Simulation summary

Formula, System, Theory, Remark, Work function Φ [eV]
clean TiN(100), "full inhibitor layer of CF3C2H4SH (bound by CF3C2H4SH → C3H4SF3* + ½ H2), 1.78 nm² supercell, coverage of 5.6 molecules/nm²", r2SCAN+rVV10, its electronic state is in doubt; the full layer is bonded otherwise than a lone molecule, 5.85
clean W(110), "inhibitor layer of (dimethylamino)dimethyl(3,3,3-trifluoropropyl)silane (bound by SiMe2(C2H4CF3)(NMe2) → SiC6H13NF3* + CH3*), 1.48 nm² supercell, coverage of 0.7 molecules/nm²", r2SCAN+rVV10, this form may be reached only by further steps, 4.04